When the monoclinic Nb2O2F3(001) surface (space group C2/c) (13.4 Å thick film) is calculated with SOGGA, the E_vac − EF is 4.12 eV.